DFT results

La₃P₂S in No. 164 by HSE06 (remark: doubtful: it includes the strain energy of another functional's geometry) => ΔHf -2.04 eV per atom
HfZrMoZn(110) slab in No. 216, thickness t = 7.0 Å by HSE06 => computed bandgap energy 0.00 eV
NaTl2MnCl6 in I4/m by LDA => maximum local spin moment 3.670 Bohr magnetons
double perovskite Ca₂AlNbO₆ by RS-DDH => computed width of the largest electronic gap close to EF 5.753 eV, computed E_LUMO − E_HOMO 5.753 eV